DFT results

formula  symmetry  case  method  remark  A_iso(²⁹Si) [MHz]  ²⁹Si anisotropic hyperfine parameter b (with A∥ = a + 2b) [MHz]
diamond cubic Si  Fd-3m  Au on Si's site next to C on Si's site, charge -1, spin 1, about C3v symmetry, nucleus: Si with 4 Si at 2.36 to 2.37 Å, 5.97 Å from the atom with the most spin, mean of 6 alike  PBEsol on HSE06 geometries  the isotropic part lacks core polarization  -15.7  -2.11